First-principles data

1. diffusion of the Cu self-interstitial along the Σ5 (310)[001] symmetric tilt grain boundary in θ-CuAl2: PBEsol (remark: not checked against measurements) point-defect segregation energy from bulk CuAl2 (negative if exothermic) -1.01 eV